HSE run on Ta₂BP (P6₃/mmc), neutral Pᵢ center, 32 atoms/cell finished: average DOS within approximately ±0.4 eV of the Fermi level = 0.241 states/eV per atom
r²SCAN run on Ca3Nb3Ir6Al2Zn (F222) finished: density = 9.636 g/cm3, average nearest-neighbor distance = 2.675 angstrom, lattice parameter along the a axis = 5.880 angstrom, b = 11.12 angstrom, lattice parameter c = 17.62 angstrom, average bond length from Al to its 4 closest atoms = 2.543 angstrom
HSE run on VSn₃S₆Se₂ (Cm), neutral v_Sn center (next to 4 S and 2 Se), 24-atom host supercell, chemical potentials taken from the elemental phases (remark: doubtful: it includes the strain energy of another functional's geometry) finished: energy of formation = 3.97 eV
r²SCAN run on CrFe₈Ge₃ (C2), long dopant–dopant distance (remark: doubtful: it includes the strain energy of another functional's geometry) finished: defect–defect interaction energy (negative if attractive) = 0.092 eV
r²SCAN run on V4Cr2Mn3 (P-3m1), (10-10) surface, 13.9 Å film finished: average nearest-neighbor distance = 2.366 angstrom, height difference between the highest and lowest nuclei in the film = 12.53 angstrom, minimum interatomic distance = 2.163 angstrom
LDA run on CdSn2O2Br2 (C2/m), sheet, 3 layers finished: EA = 4.14 eV
BLYP run on TaAsTe(001) surface (Immm), 6.4 Å thick (remark: doubtful) finished: average DOS within approximately ±0.2 eV of the Fermi level = 0.614 states/eV per atom
GGA-PBEsol run on Ba₂Sr₂HfTiS₈ (Amm2) (remark: doubtful: the cell and its end members may not have kept one structure) finished: mixing energy relative to BaSrTiS₄ and BaSrHfS₄ in the I4mm structure = 1.772 meV atom⁻¹